First-principles data

Hf₂NZn [R-3m, rhombohedral]
functional: GGA-PBEsol
B0: 153 GPa

CuZn₆Zr₂ [P6/mmm, hexagonal]
functional: GGA-PBEsol
B0: 108 GPa

AgCuK₂Te₂ [P-6m2, hexagonal]
functional: GGA-PBEsol
B0: 30 GPa

BiO₆SbZn₂ [R-3, rhombohedral]
functional: GGA-PBEsol
B0: 139 GPa

GeO₈Sr₆ [Fm-3m, cubic]
functional: GGA-PBEsol
B0: 96 GPa

CrPd₄ [I4/m, tetragonal]
functional: GGA-PBEsol
remark: not the ground state
B0: 187 GPa

NaRhSe₂ [P-3m1, trigonal]
functional: GGA-PBEsol
B0: 60 GPa

Br₆RbScZn [P312, trigonal]
functional: HSE06
B0: 15 GPa

CaI₆MgRb₂ [Pm, monoclinic]
functional: rVV10
B0: 16 GPa

Ag₂PdY₃ [P4/mmm, tetragonal]
functional: GGA-PBEsol
B0: 83 GPa

Cs2SrZn2Se4 [C2/m]
functional: GGA-PBEsol
B0: 25 GPa

B₂InNb₂ [Cmmm, orthorhombic]
functional: GGA-PBEsol
B0: 161 GPa